Simulation summary

formula; space group; theory; result
Ti2P; P-62m, #189; r²SCAN; "dimensionless electron–phonon coupling (EPC) strength λ 0.67; relative contribution of the three lowest phonon branches to λ 16 %; superconducting transition temperature 6.2 K; superconducting critical temperature T_c (anisotropic calculation) 7.8 K; Tc (McMillan) 6.6 K; Tc (Allen-Dynes) 6.8 K"
Hf4AlC2S; P-6m2, #187; PBEsol+SOC; "dimensionless electron–phonon coupling (EPC) strength λ 0.21; relative contribution of the three lowest phonon branches to λ 14 %; superconducting transition temperature 0.00 K; superconducting critical temperature T_c (anisotropic calculation) 0.00 K; electronic heat capacity coefficient renormalised by electron-phonon coupling 5.4 mJ/(K² mol of formula units); total DOS at the Fermi level (both spins) 0.24 per eV per atom"